First-principles data

When the Sc_Pt⁰ defect in Sc₅PtPd₂ (Fmmm) (32-atom supercell) is calculated with DFT (PBEsol) (remark: doubtful: it relaxed to a cell whose proportions differ from the given one's by over 8%), the density of states within about 0.4 eV of the Fermi level is 1.151 states/eV per atom.